Li$_3$Tl$_3$MgCl$_8$ in #166; r²SCAN+rVV10; in-plane electron effective mass m*$_{ab}$ 0.41 m_e; electron effective mass m$_e$* along the c direction 0.52 m_e
AgInTe$_2$ in #33; r²SCAN+rVV10; electron effective mass m$_e$* along the c direction 0.076 m_e; electron effective mass along the a axis 0.085 m_e; electron effective mass along b 0.087 m_e
AgTaS3 in Pnma; r2SCAN; electron effective mass along b 0.57 m_e; electron effective mass m$_e$* along the c direction 24 m_e; electron effective mass along the a axis 33 m_e
Li2Pt(OH)6 in P-3; r²SCAN+rVV10; in-plane electron effective mass m*$_{ab}$ 1.8 m_e; electron effective mass m$_e$* along the c direction 1.1 m_e
Rb3OsO5 in Cmcm; r2SCAN; electron effective mass m$_e$* along the c direction 2.2 m_e; electron effective mass along the a axis 2.2 m_e; electron effective mass along b 8.9 m_e
Ca$_3$MnFe$_2$O$_8$ in #4; r²SCAN+U; electron effective mass along b 5.1 m_e; effective electron mass at 3° to the c direction 6.2 m_e; electron eff. mass (3° off the (100) normal) 16 m_e
C$_8$H$_{14}$N$_2$O$_9$Sr in #15; r²SCAN+rVV10; electron effective mass m$_e$* along the c direction 5.0 m_e; electron effective mass along b 18 m_e
C$_{30}$H$_{30}$Gd$_2$N$_2$O$_{16}$ in #2; r²SCAN+rVV10; electron effective mass at 21° from the normal to the ac plane 15 m_e; m$_e$* at 6° from [10−1] 37 m_e
Li$_2$CeBiS$_4$ in #10; r2SCAN; electron effective mass along b 0.28 m_e; effective electron mass at 2° to the c direction 0.86 m_e; electron eff. mass (2° off the (100) normal) 11 m_e
Ba$_3$GdLuS$_6$ in #167; r²SCAN+rVV10; in-plane electron effective mass m*$_{ab}$ 6.5 m_e; electron effective mass m$_e$* along the c direction 0.36 m_e
RbK2VBr6 in R3; r²SCAN+U+rVV10; in-plane electron effective mass m*$_{ab}$ 14 m_e; electron effective mass m$_e$* along the c direction 26 m_e
SrSc2Se4 in Pnma; r²SCAN+rVV10; electron effective mass along b 0.33 m_e; electron effective mass m$_e$* along the c direction 0.97 m_e; electron effective mass along the a axis 1.5 m_e
SrCaRu2O8 in P-3m1; r2SCAN; in-plane electron effective mass m*$_{ab}$ 4.8 m_e; electron effective mass m$_e$* along the c direction 23 m_e
PdTeBrCl in #2; r²SCAN+rVV10; m$_e$* at 23° from [1−10] 0.37 m_e; m$_e$* at 15° from [111] 0.89 m_e; m$_e$* at 18° from [11−1] 1.1 m_e
Np$_2$O$_5$Cl$_4$ in #2; r²SCAN+rVV10; electron effective mass m$_e$* along the c direction 29 m_e
C8H20BiCuI5N in P-1; r²SCAN+rVV10; electron eff. mass (18° off the (100) normal) 1.3 m_e; m$_e$* at 17° from [11−1] 3.9 m_e; m$_e$* at 23° from [011] 8.6 m_e
MgIn2Te4 in I-4; r²SCAN+rVV10; in-plane electron effective mass m*$_{ab}$ 0.19 m_e; electron effective mass m$_e$* along the c direction 0.28 m_e
C$_7$H$_{17}$Cl$_3$NOTa in #2; r²SCAN+rVV10; m$_e$* at 9° from [01−1] 4.8 m_e; electron effective mass at 9° from the a axis 14 m_e
Gd(IO$_3$)$_3$ in #14; r2SCAN; electron effective mass at 11° from the a axis 1.7 m_e; electron effective mass along b 3.3 m_e; electron effective mass at 11° from c* 4.3 m_e
PuI$_4$ in #2; r²SCAN+rVV10; effective electron mass at 19° to the c direction 13 m_e; m$_e$* at 17° from [110] 33 m_e; electron eff. mass (25° off the (100) normal) 37 m_e
SrAu$_2$F$_8$ in #58; r2SCAN; electron effective mass m$_e$* along the c direction 2.4 m_e; electron effective mass along the a axis 18 m_e
ZrCl$_4$ in #29; r²SCAN+rVV10; electron effective mass along the a axis 2.9 m_e; electron effective mass along b 4.9 m_e; electron effective mass m$_e$* along the c direction 15 m_e
CdNiGa$_4$O$_8$ in #160; r²SCAN+U; in-plane electron effective mass m*$_{ab}$ 0.26 m_e; electron effective mass m$_e$* along the c direction 0.25 m_e
BaDy$_2$NiO$_5$ in #71; r²SCAN+U; electron effective mass m$_e$* along the c direction 0.56 m_e; electron effective mass along the a axis 0.93 m_e; electron effective mass along b 0.97 m_e